Calculated properties

According to HSE06, V$_{5}$Mo$_{2}$ (I4/mmm) has a cell volume per atom of 13.7 Å^3/atom.

According to MACE-MPA-0 (machine-learned potential), Sn$_{5}$Pb$_{2}$Si$_{3}$ (Imm2) (remark: doubtful: it relaxed to a cell whose proportions differ from the given one's by over 8%) has a cell volume per atom of 31.6 Å^3/atom.

At the r2SCAN level, Mg2Ni10As3P (C2) (+3% biaxial strain in the (010) plane) shows a longest Ni bond length in the first coordination shell of 2.721 Å and an out-of-plane strain normal to (010) of -3.337 %.

According to PBEsol, Nb$_{3}$TaVN$_{5}$ (Cm) ((001)-plane biaxial strain: +2%, cell clamped out of plane) has a calculated VBM–CBM gap of 0.00 eV.